Simulation summary

CH$_{3}$CH(CH$_{3}$)NC(CH$_{3}$)N adsorbed on the Al/Ni-terminated NiAl(110) surface | rev-vdW-DF2 | smallest bond length between N of the adsorbate and Al of the surface 1.87 Å | smallest bond length between N of the adsorbate and Ni of the surface 1.99 Å | d$_{max}$(C-C) within the adsorbate 1.53 Å | longest carbon-nitrogen bond length in the adsorbate 1.47 Å
aniline adsorbed on amorphous Al2O3 with 7.2 F per nm², molecular adsorbate, areal density 0.90 nm⁻² | r2SCAN+rVV10 (remark: one small patch, and a learned potential made the glass; the surface is metastable, as it has a lower form; a bond of the surface opens) | shortest N_ads–Al_surf bond distance 2.03 Å | largest-magnitude change in C-N bond length on adsorption (signed) 0.064 Å | largest-magnitude change in N-H bond length on adsorption (signed) 0.016 Å